- bare, unpassivated (10-10) GaN, surface Ga atom (bonded to 3 N, and to Cl of the adsorbate; level with the adsorbate-free surface's top heavy atom) beside intact adsorbed AlMe2Cl, θ = 1.01 nm⁻²: r²SCAN+rVV10 (remark: at best metastable, as a reacted form is lower) internuclear distance of the gallium-nitrogen bond 1.92 angstrom, Ga–Cl bond length to the adsorbate 2.31 angstrom